Simulation summary

GeSi2C2Sn (space group #156) | PBEsol | formation enthalpy: 0.43 eV/atom
In2Ga3AlSb6 (space group #156) | PBE | formation enthalpy: -0.14 eV/atom
HfCoPt2Si4 (space group #6) | PBEsol | formation enthalpy: -0.63 eV/atom
HfWO5 (space group #107) | r2SCAN | formation enthalpy: -2.79 eV/atom
MgMn4S6 (space group #148) | PBEsol | formation enthalpy: -0.72 eV/atom
Ca2SbTaO6 (space group #87) | PBE | formation enthalpy: -2.46 eV/atom
RuPtNi6Si8 (space group #6) | PBEsol | formation enthalpy: -0.61 eV/atom
La2BiAl3O9 (space group #164) | MACE-MPA-0 (machine-learned potential) | formation enthalpy: -3.02 eV/atom